First-principles data

MACE-MPA-0 (machine-learned potential) gives a (10-10) slab of Co-Sn compound CoSn (P63/mmc, #194) (10.0 Å thin film) a surface formation energy of 1.14 J/m².
r²SCAN+D3(BJ) gives a sheet of Hf2PtSe3Te3 (Cm) (2 layers) (remark: doubtful: the cells may differ in a second way, such as a distortion that only some of them made, so their differences needn't come from the stated change) an ionization potential (IP) of 4.98 eV.
vdW-DF-cx predicts that Ag_Mg in Ca-Mg-Ga compound CaMgGa2 (P4/mmm, #123) (1 in every 8 substituted) (remark: doubtful: it includes the strain energy of another functional's geometry) has a substitutional energy of 0.47 eV.
DFT-PBEsol gives LaYFe2CGe2 (Cm) a B0 of 112 GPa.